AgSbTe2 [R-3m] | SCAN (remark: doubtful: it includes the strain energy of another functional's geometry) | energy of formation: -0.08 eV/atom; vs measured: AgSbTe2 (Fm-3m): formation enthalpy -44.5 kJ/mol (298 K, EMF)
MgAl2HfO6 [R32, rhombohedral] | DFT-PBEsol | energy of formation: -3.10 eV/atom
fluorite-type CuAl2 [Fm-3m] | PET-MAD-S 1.6 (machine-learned potential) | energy of formation: -0.20 eV/atom; vs measured: CuAl2 (θ, I4/mcm): formation enthalpy -40.2 kJ/mol
ZrMoSiGe [P4/mmm, tetragonal] | PET-OMAD-S (machine-learned potential) | energy of formation: -0.37 eV/atom
MnSnBi [Fmmm, orthorhombic] | DFT-PBEsol (remark: doubtful: it includes the strain energy of another functional's geometry) | energy of formation: 0.14 eV/atom
AgCuCl2 [R-3m, rhombohedral] | DFT-PBEsol | energy of formation: -0.34 eV/atom
Ni3AgCu2Bi2 [Pmm2, orthorhombic] | DFT-PBE | energy of formation: 0.16 eV/atom
KAlZr2O6 [Amm2, orthorhombic] | DFT-PBE | energy of formation: -2.85 eV/atom
Pb2BiTaO6 [Amm2, orthorhombic] | DFT-PBEsol | energy of formation: -1.69 eV/atom
Sb4S4BrI3 [Pm] | PET-OMat-S+D3(BJ) (machine-learned potential) | energy of formation: -0.57 eV/atom
ZrMoS4 [P2/m, monoclinic] | revPBE (remark: doubtful: it includes the strain energy of another functional's geometry) | energy of formation: -0.88 eV/atom
TiTaCSi [R3m, rhombohedral] | WC (remark: doubtful: it includes the strain energy of another functional's geometry) | energy of formation: -0.63 eV/atom
WMoIrPt [Pmm2, orthorhombic] | LAK (remark: doubtful: it includes the strain energy of another functional's geometry) | energy of formation: -0.29 eV/atom
ordered Sn0.5Si0.5O2 [P2, monoclinic] | PBE+D3(BJ) | energy of formation: -2.08 eV/atom
SrMgNb2O6 [P4/mmm, tetragonal] | DFT-PBEsol | energy of formation: -2.57 eV/atom
cubic perovskite SrSnO3 | DFT-PBE | energy of formation: -2.11 eV/atom